DFT results

chalcopyrite CuGaS2, C incorporated on the Ga sublattice, doped with 25% carbon
functional: PBEsol
total spin moment per cell: 0.986 μ_B
largest local spin magnetic moment μ_spin: 0.300 μ_B

RbLi2InCl6 (#148), neutral H in an interstitial position, 30-site supercell
functional: r²SCAN
total spin moment per cell: 1 μ_B
largest local spin magnetic moment μ_spin: 0.315 μ_B

Cs2KRhCl6 (Fm-3m), Ba substituting for K, 1 in 4
functional: TASK
total spin moment per cell: 1 μ_B
largest local spin magnetic moment μ_spin: 0.262 μ_B

In5Al2As7 (I-4m2), Hg substituting for In (site 1 of 3), 1 in 10
functional: PBEsol
remark: doubtful
total spin moment per cell: 0.333 μ_B
largest local spin magnetic moment μ_spin: 0.048 μ_B

LaNi4Cu (#187), neutral Cu vacancy, 36-site supercell
functional: PBEsol
remark: doubtful: two programs disagree under PBEsol
total spin moment per cell: 3.416 μ_B

InGaSe2 (P-6m2), neutral In vacancy (next to 1 In and 3 Se), 48-atom cell
functional: optPBE-vdW
remark: doubtful
total spin moment per cell: 0.334 μ_B
largest local spin magnetic moment μ_spin: 0.019 μ_B

Cs2Ba3Cu2Sb2S10 (#2), Ge incorporated on the Sb sublattice, sublattice concentration 1/4
functional: r²SCAN+D3(BJ)-ATM
total spin moment per cell: 1 μ_B
largest local spin magnetic moment μ_spin: 0.143 μ_B

CuSiO3 (Pmma), Al substituting for Si, 12.5% Al
functional: rVV10
remark: not the ground state
total spin moment per cell: 7 μ_B
largest local spin magnetic moment μ_spin: 0.626 μ_B

1T-PtS2, vanadium incorporated on the Pt sublattice, doped with 11.1% vanadium
functional: LDA
remark: doubtful
total spin moment per cell: 1.061 μ_B

Sr2Rh4NiSb3 (#115), neutral Sr-on-Rh antisite (site 3 of 3), 30-site supercell
functional: PBEsol
remark: doubtful
total spin moment per cell: 0.000 μ_B

high-temperature hexagonal BaAl2O4, Cd incorporated on the Al sublattice, sublattice concentration 1/12
functional: GAM
total spin moment per cell: 1 μ_B
largest local spin magnetic moment μ_spin: 0.158 μ_B

MgZn2O3 (#11), Li incorporated on the Zn sublattice (site 2 of 2), sublattice concentration 1/8
functional: r²SCAN
total spin moment per cell: 0.989 μ_B
largest local spin magnetic moment μ_spin: 0.106 μ_B

Rb3NiF7 (#127), neutral Rb vacancy (10-fold site), 44-site supercell
functional: r²SCAN+rVV10
total spin moment per cell: 1 μ_B
largest local spin magnetic moment μ_spin: 0.296 μ_B

La3SbO3 (P-1), Ge substituting for Sb, 1 in 4
functional: mTASK
remark: doubtful
total spin moment per cell: 0.333 μ_B
largest local spin magnetic moment μ_spin: 0.071 μ_B

K3Au3As2 (#166), Pb incorporated on the Au sublattice, sublattice concentration 1/12
functional: PBEsol
remark: doubtful
total spin moment per cell: 0.333 μ_B
largest local spin magnetic moment μ_spin: 0.084 μ_B

K3V5O14 (P31m), Ti substituting for V (4-fold site), 1 in 10
functional: PBEsol
total spin moment per cell: 1 μ_B
largest local spin magnetic moment μ_spin: 0.206 μ_B